r2SCAN+rVV10 on rescaled rev-vdW-DF2 geometries predicts that a substitutional As impurity at a lattice site 0.7 Å beneath the (10-10) surface of Ru (As relaxes off the site) (remark: the same calculation in rev-vdW-DF2 missed its lab check on pure metals) has a substitution energy of As for Ru (As referenced to gas-phase AsH3 minus 3/2 H2, Ru to solid Ru) of -2.12 eV and a ΔE_seg (this site minus the equivalent site at 4.6 Å depth) of -2.37 eV.

r²SCAN predicts that substitutional Ta on the Ti site in amorphous TiN (mean over sites) (remark: not checked against measurements; a learned potential made the glass) has a substitutional energy with respect to bulk tantalum and bulk titanium of 1.09 eV.